Calculations on an Al dopant on a Co site in Fe7Co intermetallic (Pmmm, orthorhombic) (1/4 substitution) with PBEsol yield a substitutional energy of -0.6 eV.
With PET-OMAD-S (machine-learned potential), we obtain for Ti substituting for Nb (site 4 of 4) in MgNb4O10 (P1) (1 in 8) a substitutional energy of -1.3 eV.
With MACE-MPA-0 (machine-learned potential), we obtain for Nb substituting for Mg in Mg2C (Fm-3m) (1 in 32) a substitutional energy of -1.1 eV.
Calculations on a Se dopant on a P site (site 2 of 2) in InGa2PAs2 (P3m1, trigonal) (1/8 substitution) with HSE06 (remark: doubtful: it includes the strain energy of another functional's geometry) yield a substitutional energy of 0.4 eV.
Calculations on a Si dopant on a Hf site in cotunnite hafnium dioxide (Pnma, orthorhombic) (1/16 substitution) with HSE06 yield a substitutional energy of 3.7 eV.
Calculations on a Nb dopant on a Mo site in Ti3MoRuCo intermetallic (P4mm, tetragonal) (1/4 substitution) with PET-OMat-S (machine-learned potential) yield a substitutional energy of 0.5 eV.
Calculations on an As dopant on a S site (next to 5 Pb and 1 Sn) in Pb3Sn2S3Te2 (Cm, monoclinic) (1/9 substitution) with r²SCAN (remark: doubtful) yield a substitutional energy of 1.3 eV.
With HSE06, we obtain for a B dopant on an Al site (site 3 of 5) in ordered In0.125Ga0.25Al0.625P (Pm, monoclinic) (1/10 substitution) (remark: doubtful: it includes the strain energy of another functional's geometry) a substitutional energy of 2.0 eV.